Cl adsorbed on clean Ag(100), coverage 3.0 nm⁻², reaction Cl(g) → Cl(surface), 1.33 nm^2 surface supercell; RPBE//r2SCAN+rVV10 (remark: r2SCAN+rVV10 missed its lab check); integral reaction energy at this coverage, averaged from zero coverage -2.67 eV
the gas-phase reaction WCl(OH)5 → WCl(OH)4 + OH; r2SCAN-D4//PBE0-D3(BJ) (remark: not checked against measurements); bond strength as the dissociation enthalpy at T = 298 K 330.1 kJ mol⁻¹
ruthenium metal (Ru), Nb(Ru) center; RPBE (remark: the same calculation in PBEsol missed its lab check); minimum principal component of the elastic dipole tensor (positive = expansive) 6.9 eV; intermediate eigenvalue of the elastic dipole tensor (positive for lattice expansion) 6.9 eV; largest eigenvalue of the defect force-dipole tensor (positive when the defect expands the lattice) 8.7 eV
gas-phase dissociative electron attachment e⁻ + Mo(NtBu)Me → Mo(NtBu) + CH3⁻; r2SCAN-D4//ωB97X-D3(BJ) (remark: not checked against measurements; a ground state's spin is unsure); thermochemical onset at 0 K 3.26 eV
zinc-blende BP (F-43m), Mo on B's site, charge -1, no free-carrier scattering, 1e20 defects/cm³; PBEsol (partly with r2SCAN force constants) + T-matrix and Boltzmann transport (remark: the same calculation in r2SCAN missed its lab check on dopants that give free carriers; from a small supercell, whose images affect the defect strongly); drop in κ_lat at T = 300 K 73 %; defect contribution to the thermal resistivity at 300 K 5.4 m K/kW
adsorbed MoO₂Br₂ on Mo(111); r2SCAN+rVV10//rev-vdW-DF2 (remark: the same calculation in rev-vdW-DF2 missed its lab check on binding energies); harmonic free energy of adsorption at 10 Pa and 200 °C -5.70 eV; harmonic free energy of adsorption at 10 Pa and 300 °C -5.41 eV; harmonic free energy of adsorption at 10 Pa and 400 °C -5.12 eV
organosilicate glass (SiCOH) with CH2 as a quarter of its bridges (modelled as Si32C16O48H32), one H2O molecule; transition-state theory on r2SCAN+rVV10 (remark: not checked against measurements; the glass is a bond-switching model; may hold only below about 10^4 Pa; uncertain by an order of magnitude or more; a real film may be far more permeable); log10 permeability in mol/(m s Pa) at 25 °C (dilute-gas limit, median of 5 cells) -16.1
gaseous BCl2(dmp), name: dichloro(3-dimethylaminopropyl)borane; binary-encounter-Bethe (BEB) theory on Hartree-Fock orbitals with an ωB97M-V threshold (remark: not checked against measurements); Maxwellian electron-impact ionization rate coefficient at T_e = 2 eV 4.1e-16 m³/s; Maxwellian electron-impact ionization rate coefficient at T_e = 3 eV 3.7e-15 m³/s; Maxwellian electron-impact ionization rate coefficient at T_e = 5 eV 2.6e-14 m³/s; Maxwellian electron-impact ionization rate coefficient at T_e = 10 eV 1.5e-13 m³/s
F_i in the Ru(0001)/a-SiO₂/Ru(0001) stack with 1.1 excess O per nm², 8.2 Å from the electrode's outer plane at interface 1, in the amorphous SiO₂, 10.5×10¹³ per cm²; LAK (remark: one site in one model; includes another atom's leaving its site); Bader electron transfer from the defect to the electrode -0.37; charge state of the F atom by Bader charge partitioning -0.88 e
gas-phase dissociative ionization e⁻ + Ge(OMe)2 → Ge(OMe) + OCH3⁺ (rearranged) + 2 e⁻; ωB97M-V//ωB97X-D3(BJ) (remark: not checked against measurements); thermochemical onset at 0 K 11.09 eV
N on O's site in amorphous In-Ga-Zn oxide (In:Ga:Zn = 3:1:1), at an O site originally bonded to Zn at 1.91 Å, In at 2.02 Å, In at 2.03 Å, Fermi level at the conduction band minimum, against ½N2 and ½O2; HSE06 (relaxed in HSE06) (remark: a learned potential made the glass; not checked against measurements, and a related check on crystals missed; one site in one model); defect formation energy, q = +1 5.11 eV; defect formation energy, q = 0 4.70 eV; defect formation energy, q = -1 4.10 eV
B in place of one Si atom 3.1 Å below the Si-terminated PtSi(011) surface, axes b < a < c; r2SCAN+rVV10 on rescaled rev-vdW-DF2 geometries (remark: the same calculation in rev-vdW-DF2 missed its lab check on pure metals); substitutional impurity formation energy (μ_B set by gaseous BH₃ minus 3/2 H₂, μ_Si by bulk solid Si) 0.33 eV; ΔE_seg (this site minus the equivalent site at 5.1 Å depth) -0.07 eV
Ag at the coincidence interface of Cu(111) with bcc Ta(110), one solute atom per 0.78 nm², matched at 14:10 surface cells, rotated by 10.2°, Ta strained by 3.1% and -2.7%; DFT (PBEsol) (remark: not checked against measurements; an idealized interface, with no sites tried inside the Ta); segregation energy at the most stable site, relative to a substitutional site in bulk Cu (negative = favorable segregation) -0.18 eV
gas-phase reaction MoF6 + Si(NH2)4 → Mo(NH2)F5 + SiF(NH2)3, second reactant: a molecular model of an amino group; surface modeled: silicon nitride; PW6B95-D3(BJ)//ωB97X-D3(BJ) (remark: not checked against measurements); 298 K reaction enthalpy -73.8 kJ mol⁻¹
SF₆/cubic TaN(100) adsorption system (bare surface, distorted), coverage 0.65 per nm², reacted: split into SF2 (on Ta) and 4 × F (on Ta), 4 S-F bonds opened; r2SCAN+rVV10 (remark: the thin slab distorts; the surface is metastable, as it has a lower form); nonlocal dispersion contribution to the adsorption energy -0.42 eV
Zn-substituted GaAs (F-43m, 3.12% Zn occupancy on the Ga site, 6.9×10²⁰ cm⁻³), neutral dopants in a periodic supercell, undoped r2SCAN lattice parameters, without SOC; LAK on r2SCAN geometries (remark: the same calculation in HSE06 missed its lab check); theoretical host band gap change from the same number of free holes alone (jellium countercharge, no dopant atoms) 0.000 eV; optical gap widening in a charged cell of the undoped host with as many holes and a uniform negative background 0.414 eV; m*_h,opt of the undoped host at matched carrier density with jellium compensation 0.427 m₀; ħω_p (unscreened, undoped host with jellium background, equal hole density) 1.49 eV
(101) face of alpha-cristobalite SiO₂ carrying 4.9 hydroxyls per square nanometre as single silanols, surface O atom (bonded to Si, and to Si of the adsorbate; 0.1 Å above the adsorbate-free surface's top heavy atom) beside the adsorbed product of the step O-H* + SiHCl3 → O-SiHCl2* + HCl, adsorbate coverage of 0.61 per nm²; PBEsol ΔSCF on r2SCAN+rVV10 geometries (remark: its lab check passed, but had no case like this; the product may have lower forms); O 1s core-level binding energy (CLBE, from the surface's pre-adsorption vacuum level, aligned to one measured peak) 538.62 eV; O 1s CLS relative to the substrate component 0.67 eV
amorphous InGaZnO4 (cooled at 270 K/ps), Zn atom (bonded to 4 O; 3.28 Å from the defect) at an O vacancy (charge 0; the missing O was bonded to 1 In and 2 Ga; nearest metals Ga at 1.7 Å, In at 2.0 Å, Ga at 2.1 Å, Ga at 3.0 Å and Zn at 3.3 Å); LAK on r2SCAN geometries (remark: such values missed their lab check; a learned potential made the glass); ⁶⁷Zn quadrupolar coupling constant C_Q 28.7 MHz
NiAl(110) (clean surface), Hf atom (bonded to 4 Cl, and to Ni of the surface) of intact adsorbed HfCl4, adsorbate coverage of 1.08 per nm²; PBEsol ΔSCF on r2SCAN+rVV10 geometries (remark: its lab check passed, but had no case like this; its calibration, in a metal, may not carry over; less sure for a transition metal in a compound); E_B(Hf 4f7/2) (E_F = 0, calibrated to one experimental line) 15.77 eV
the reaction CCHCHCCO* → CCHCHC* + CO* on Rh(211); r2SCAN+rVV10//rev-vdW-DF2 (remark: the same calculation in rev-vdW-DF2 missed its lab check; the slab's lower magnetic state isn't used); E_a from the adsorbed reactant 0.47 eV
iridium (Ir), Fuchs–Sondheimer p = 0, no grain-boundary scattering, averaged over orientations; r2SCAN + a Boltzmann size-effect model; electrical resistivity as a 5 nm thin film at 295 K 8.24 μΩ-cm; electrical resistivity as a 10 nm thin film at 295 K 6.45 μΩ-cm; electrical resistivity as a 20 nm thin film at 295 K 5.51 μΩ-cm; electrical resistivity as a 50 nm thin film at 295 K 4.98 μΩ-cm
AsH3 adsorbed on bare β-Ga2O3(010), coverage 0.73 per nm², intact; ωB97M-V//r2SCAN+rVV10 (remark: not checked against measurements; the surface is metastable, as it has a lower form; at best metastable, as a reacted form is lower in r2SCAN+rVV10); energy of adsorption, negative when adsorption is favorable -1.01 eV
a-In-Zn-O (cation ratio In:Zn = 1:1), O atom (bonded to 1 In and 3 Zn at 2.00 to 2.08 Å), non-defective cell, melt-quench realization 4; r2SCAN meta-GGA (remark: such values missed their lab check; a learned potential made the glass); ¹⁷O quadrupolar coupling constant C_Q 3.49 MHz; EFG tensor asymmetry 0.39
the gas-phase reaction RuI3 → RuI2 + I; a collision-limit estimate on ωB97M-V//PBE0-D3(BJ) (remark: not checked against measurements; spin-orbit coupling is treated only roughly); log₁₀ of the upper-bound high-pressure-limit rate coefficient in s⁻¹ at 200 °C 0.6; log₁₀ of the upper-bound high-pressure-limit rate coefficient in s⁻¹ at 300 °C 3.2; log₁₀ of the upper-bound high-pressure-limit rate coefficient in s⁻¹ at 400 °C 5.0